First-principles data

Task: estimate the LAK ΔSCF on r2SCAN geometries result for an O atom (of a hydroxyl; neighbours In at 2.24 Å (which has 5 O), In at 2.28 Å (6 O), In at 2.40 Å (5 O); H at 0.973 Å; 0.97 Å from the defect) at interstitial H (charge -1; as a hydroxyl; nearest metals Zn at 2.4 Å, Zn at 2.6 Å, In at 2.8 Å, In at 2.8 Å and In at 2.9 Å) in amorphous InGaZnO4 (remark: a learned potential made the glass; it may ionize in a larger cell; metals trap two of the electrons, and in HSE06 such forms are almost never as stable as charge +1; without the cell's charged background, about 0.2 eV higher per unit of positive charge).
Answer: O 1s XPS binding energy shift vs. the mean over O atoms in the defect-free film 0.97 eV